First-principles data

Task: estimate the r2SCAN result for monoclinic Sr4Sn4As3P (Cm, #8) (remark: doubtful: the cell and its end members may not have kept one structure).
Answer: energy of mixing from SrSnAs and SrSnP in the Cmcm structure 3.949 meV/atom

Q: What does vdW-DF2 give for monoclinic Sr2Sn2AsP (Pm, #6) (remark: doubtful)?
A: The energy of mixing from SrSnAs and SrSnP in the Cmcm structure is 7.287 meV/atom.